DFT results

CrWO₄ (P4̄2₁m); r2SCAN+U; shear modulus 120 GPa; Young's modulus (Y) 308 GPa
Sc3ZrCo3Pd4Sn4 (R3m); r2SCAN meta-GGA; shear modulus 52 GPa; Young's modulus (Y) 136 GPa
Na₂GeIrO₆ (P2₁/c); r2SCAN meta-GGA; shear modulus 99 GPa; Young's modulus (Y) 248 GPa
C14 Laves phase NbFe2 (P63/mmc); r2SCAN+rVV10; shear modulus 96 GPa; Young's modulus (Y) 244 GPa
Mg₂SnS₄ (I4̄2d); r2SCAN+rVV10; shear modulus 24 GPa; Young's modulus (Y) 62 GPa
NaAuF2 (R-3m); r2SCAN meta-GGA; shear modulus 11.4 GPa; Young's modulus (Y) 31.6 GPa
CrFe2P3 (Pnma); r2SCAN meta-GGA; shear modulus 126 GPa; Young's modulus (Y) 288 GPa
Fe₂TcO₅ (P3̄c1); r2SCAN+U; shear modulus 101 GPa; Young's modulus (Y) 264 GPa